Calculated properties

| Formula | Case | Functional | Remark | Length of the C–H bond [Å] | Surface–adsorbate C–O bond length [Å] |
|---|---|---|---|---|---|
| OSiMe3- and OH-terminated amorphous SiO2 (2.1 and 2.1 per nm², respectively) | surface C atom (bonded to 3 H, and to O of the adsorbate; level with the adsorbate-free surface's top heavy atom) beside reacted O3 (turned into CH3O3 (with CH3 from the slab, on Si)), θ = 0.69 nm⁻² | r2SCAN+rVV10 | one small patch, and a learned potential made the glass; the surface is metastable, as it has a lower form; other products may be lower | 1.09 | 1.43 |